Calculated properties

1. Si(100)-2×1 passivated with one OH/H pair per dimer, OH aligned along one side of the row, after OH-to-F exchange at 0.8 nm⁻², recoil ejection of SiF from the surface, 8.701 eV of recoil energy imparted along the outward normal to the entire SiF moiety, attached via 3 Si–Si bonds with its Si lying 2.11 Å beneath the topmost atom, 1.18 nm² simulation cell, 0 K, single run: r²SCAN molecular dynamics magnetic moment summed over the atomic spheres of the SiF at 8.8 fs 0.00 μB, magnetic moment summed over the atomic spheres of the SiF at 19.3 fs 0.00 μB, magnetic moment summed over the atomic spheres of the SiF at 29.8 fs 0.01 μB, magnetic moment summed over the atomic spheres of the SiF at 44.8 fs 0.01 μB, magnetic moment summed over the atomic spheres of the SiF at 59.8 fs 0.00 μB, magnetic moment summed over the atomic spheres of the SiF at 79.3 fs 0.00 μB